{"formula": "4H-CSi", "case": "substitutional Mg on the Si site complexed with substitutional vanadium on the Si site, 4H polytype, charge +1, spin 1, on the hexagonal site of Si and the quasi-cubic site of Si, about Cs symmetry, nucleus: V with 4 C at 1.82 to 1.97 Å, part of the defect, 3.82 Å from the atom with the most spin", "xc": "r²SCAN on HSE06 geometries", "remark": "not checked against measurements", "eQV_zz/h (⁵¹V) [MHz]": 2.17}
{"formula": "diamond-cubic Ge", "sg": "Fd-3m", "case": "interstitial vanadium (V, which isn't a vacancy), at the measured lattice, charge +1, spin 2, about Td symmetry, nucleus: V with 10 Ge at 2.57 to 2.87 Å, part of the defect and with the most spin", "xc": "DD-PBE0 on HSE06 geometries", "remark": "not checked against measurements; a mean over unlike nuclei or directions", "eQV_zz/h (⁵¹V) [MHz]": 0.00}